Computed values

compound & symmetry & functional & remark & mixing enthalpy with respect to P4/mmm Hf$_2$Ru and P4/mmm Nb$_2$Ru [meV per atom] \\
\hline
HfNb3Ru2 & P4/mmm & LDA & doubtful: it includes the strain energy of another functional's geometry & 105.0 \\